First-principles data

formula, case, theory, remark, result
WO3 (amorphous), "one N2 molecule, at rest in the lowest-energy site of one cell, centered 2.48 Å from the nearest atom of the pristine glass, shortest contact N–W 2.66 Å", r2SCAN+rVV10, "a learned potential made the glass; bonds of the glass change; its cells are open ones, with large voids; counted from a lower form of the glass", overall charge on the molecule by Bader partitioning 0.02 e; molecular bond length 1.111 angstrom; maximum displacement d_max of any glass atom 0.53 angstrom; strain energy of the glass network 0.12 eV
amorphous In-Ga-Zn oxide (In:Ga:Zn = 2:1:3), "O atom (bonded to 2 In, 1 Ga and 2 Zn at 1.97 to 2.58 Å), defect-free, quenched sample 6", r2SCAN meta-GGA, such values missed their lab check; a learned potential made the glass, ¹⁷O quadrupolar coupling constant C_Q 1.75 MHz; η_Q 0.57